Simulation summary

[rev-vdW-DF2] 5-monolayer-thick WS2 film stacked AbA/BcB/AbA/CaC/AcA from bottom to top, stacking written from the bottom layer up, anion sites capitalized (remark: not checked against measurements): mean electrostatic potential at layer 2's atoms minus layer 1's (from the bottom) = -51.5 mV, mean electrostatic potential at layer 3's atoms minus layer 2's (from the bottom) = 60.4 mV, mean electrostatic potential at layer 4's atoms minus layer 3's (from the bottom) = 60.5 mV, mean electrostatic potential at layer 5's atoms minus layer 4's (from the bottom) = -8.3 mV